Calculated properties

ordered Si0.25Ge0.75 (P3m1); PET-OMAD-S (machine-learned potential); energy of formation: 0.01 eV per atom
alpha-iron trifluoride; PBEsol (remark: not the ground state); largest spin moment on one atom: 4.214 μB [measured: ordered moment 4.45 μB (rhombohedral, for Fe, neutron diffraction)]
ordered Sn0.75Si0.25 (P-4m2); PBEsol; highest zone-centre vibration of the computed cell: 307.2 cm⁻¹; energy of mixing from Si and Sn in the Fd-3m structure: 124.3 meV/atom
SnSi2GeO8 (C2); SevenNet-l3i5 (machine-learned potential); transverse speed of sound in a polycrystal: 2.640 km/s; elastic Debye temperature: 335.9 K
beta-tin-type indium(III) antimonide(100), 5.8 Å film; PBEsol; surface energy: 0.25 J/m²
NbPSe (Immm), (100) surface, 3.4 Å film; r2SCAN (remark: doubtful: it includes the strain energy of another functional's geometry); surface energy: 0.83 J/m²
NiSb2 (nickel diantimonide) (Pnnm), (010)-oriented surface, 6.4 Å film; LDA; surface energy: 1.16 J/m²
2H-tin(IV) sulfide, sheet, 5 layers; PBE+D3(BJ); ionization potential: 6.59 eV [measured: SnS2 (P-3m1): ionisation energy 6.54 eV]
ordered ZnSe0.75Te0.25 (Amm2); Stillinger-Weber (force field); volume: 24.3 Å³ per atom
In3NAsSb (Cm); PBEsol; density of states within about 0.4 eV of the Fermi level: 0.210 states/eV per atom
Fe2Co (Fmmm), (100) surface, 7.1 Å film; MEAM (force field); surface energy: 2.39 J/m²
tetragonal Ba-122(100), 9.8 Å film; PBEsol (remark: doubtful); density of states within about 0.2 eV of the Fermi level: 1.084 states/eV per atom